| compound | symmetry | functional | remark | result |
|---|---|---|---|---|
| LaIr2B2N | Fmmm, orthorhombic | DFT (PBEsol) | - | atomic volume 13 Å^3/atom |
| SrIr2O6 | P-31m | DFT (PBEsol) | - | transverse elastic wave velocity in the polycrystal 2.151 km s⁻¹; elastic-constant Debye temperature T_D 300.2 K |
| Cd2HgSTe2 | Imm2, orthorhombic | PET-MAD-S 1.6 (machine-learned potential) | - | K_0 43 GPa |
| Zn7S5Te2 | R3m | Stillinger-Weber (force field) | without LO-TO splitting | highest Γ-point phonon frequency 448 1/cm |